First-principles data

According to HSE06 hybrid DFT, CdHg2Se3 (Cc) has a calculated largest eigenvalue gap in the neighborhood of the Fermi level of 0.351 eV and a calculated ε(lowest unoccupied) − ε(highest occupied) of 0.351 eV. At the HSE06 hybrid DFT level, the (100) surface of Li2S4SiZn (I-4) (13.8 Å film) shows an EA of 2.99 eV. At the PET-OMat-S+D3(BJ) (machine-learned potential) level, CsI3Yb (Pnma) shows a cell volume per atom of 41.7 Å3/atom. According to r2SCAN+D3(BJ)-ATM, the (100) surface of BaIr2Sn2 (P4/nmm) (9.1 Å film) has an E_vac − EF of 3.60 eV. According to r2SCAN meta-GGA, a Sn_Ga center in GaIr3Sc2 (P-3m1) (1 in 6) has an a-axis lattice constant of 4.459 Å, a unit-cell edge length c of 10.94 Å, a mean dopant-site bond length (CN = 8) of 2.767 Å and a change in average atomic volume of 1.191 %. At the PET-OMat-S (machine-learned potential) level, a Ga_Zn center (site 1 of 3) in CuHf6Zn5 (C2/m) (1 in 10) shows a substitution energy E_sub of -0.51 eV. According to r2SCAN meta-GGA, a neutral Vac_B center in BW3 (Cmcm) (24-atom cell) has a DOS within ~0.4 eV of EF of 0.539 states/eV per atom. According to r2SCAN meta-GGA, the (10-10) surface of CaHgSn (P63mc) (12.5 Å film) has an average nearest-neighbor distance of 2.987 Å, a film thickness measured between the outermost atomic centers of 11.51 Å and a closest atom–atom distance of 2.866 Å.